According to PET-OMat-S (machine-learned potential), Ge2Zn2SeTe3 (space group P4/mmm) has a bulk modulus K of 46 GPa.
At the PET-OMat-S (machine-learned potential) level, molybdenum shows a bulk modulus K of 246 GPa. When it is measured, the bulk modulus is 272.5 GPa (300 K).
At the r2SCAN+D3(BJ) level, zirconium ditelluride (space group #164) shows a bulk modulus K of 27 GPa.
According to r2SCAN, vanadium diboride (space group #191) (on the lattice of TaB2) has a bulk modulus K of 144 GPa. Experiment gives unstrained VB2 (P6/mmm) a bulk modulus of 322 GPa.
According to SevenNet-0 (machine-learned potential), Sn2CaBaO6 (space group #123) has a bulk modulus K of 138 GPa.
At the PET-MAD-S 1.6 (machine-learned potential) level, ordered Sn0.3125Si0.6875 (space group #6) shows a bulk modulus K of 67 GPa.
At the SevenNet-l3i5 (machine-learned potential) level, Ni2Co2SiGe (space group #156) shows a bulk modulus K of 213 GPa.
According to SevenNet-l3i5 (machine-learned potential), HfZrSr2O6 (space group #99) has a bulk modulus K of 145 GPa.
At the MACE-MPA-0 (machine-learned potential) level, zincblende boron antimonide shows a bulk modulus K of 139 GPa.
According to LDA, wurtzite silver iodide has a bulk modulus K of 41 GPa. In the lab, AgI (P63mc) shows a bulk modulus of 24 GPa (β).
At the GFN1-xTB (tight binding) level, Sn2Ge3Si3 (space group Cm) shows a bulk modulus K of 72 GPa.
According to MACE-MPA-0 (machine-learned potential), ordered In0.5Ga0.5P (space group #156) has a bulk modulus K of 68 GPa.
At the PBEsol level, cubic Mn3Ga (space group Fm-3m) (remark: not the ground state) shows a bulk modulus K of 224 GPa.
At the PBEsol level, wurtzite gallium antimonide (space group #186) shows a bulk modulus K of 51 GPa. In experiments on GaSb (zincblende, F-43m), the bulk modulus is 56 GPa.
At the PBE level, GaScCu2O4 (space group #164) shows a bulk modulus K of 138 GPa.
According to PET-OMAD-S (machine-learned potential), AlInTe3 (space group #148) has a bulk modulus K of 51 GPa.